First-principles data

wurtzite AlN (P63mc), Li on Al's site next to interstitial H, charge 0, spin 1/2, about Cs symmetry, nucleus: Al with 4 N at 1.87 to 1.89 Å, 1.89 Å from the atom with the most spin, mean of 2 alike by DD-PBE0 on HSE06 geometries (remark: the isotropic part lacks core polarization) -> a_iso(²⁷Al) -27.9 MHz, b(²⁷Al) = (A∥ − A_iso)/2 1.05 MHz
corundum (alumina), gallium at the aluminum position adjacent to an oxygen interstitial, charge +1, spin 1/2, about C1 symmetry, nucleus: Al with 6 O at 1.80 to 2.03 Å, 2.77 Å from the atom with the most spin by r2SCAN on HSE06 geometries (remark: the isotropic part lacks core polarization) -> a_iso(²⁷Al) 1.05 MHz, b(²⁷Al) = (A∥ − A_iso)/2 1.17 MHz